First-principles data

crystal	case	method	remark	Bader partial charge on the reacting W atom in the transition-state structure [e]	Bader partial charge on the reacting Mo atom in the transition-state structure [e]	Bader partial charge on the reacting F atom in the transition-state structure [e]
clean W(110)	reaction MoF6 → MoF5* + F* at a full inhibitor layer of butanethiol (bound by BuSH → C4H9S* + ½ H2; 6.1 per nm²), less one molecule per cell,, 1.48 nm² cell	r2SCAN+rVV10	an unconfirmed saddle; the inhibitors move aside, over an unknown barrier; the reference layer relaxed to a lower form	0.02	1.90	-0.75